With r²SCAN+rVV10, we obtain for HfSiTe₄ in Cmc2₁ a Pugh's ductility index (B/G) of 1.39, a longitudinal elastic wave velocity (v_l) of 2.95 km/s, a transverse elastic wave velocity v_t of 1.79 km/s, a mean sound velocity v_m of 1.97 km/s, a Debye temperature (Θ_D) of 191 K and a minimum lattice thermal conductivity κ_min of 0.38 W/m·K.

Calculations on Mo3Mn in Pm-3n with r2SCAN yield a magnetic moment per atom of 0.0 μ_B/atom.